Simulation summary

| crystal | case | method | remark | shortest bond from adsorbate O to surface Hf [Å] | shortest bond from adsorbate C to surface O [Å] | shortest hydrogen bond (N-H···O, from the surface's H to the acceptor) [Å] | largest change in C-O bond length on adsorption [Å] |
|---|---|---|---|---|---|---|---|
| CO2 adsorbed on aminated monoclinic HfO2(001), with 3.8 bridging NH2 and 3.8 bridging OH per nm² | coverage 0.95 per nm², intact | r²SCAN+rVV10 | the surface is metastable, as it has a lower form; at best metastable, as a reacted form is lower in r2SCAN+rVV10 | 2.18 | 1.44 | 2.27 | 0.124 |